formula  symmetry  system  functional  theoretical minimum direct band gap [eV]
rhombohedral Al3GaBP5  R3m  +2% biaxial strain in (0001), no Poisson relaxation  DD-PBE0  1.448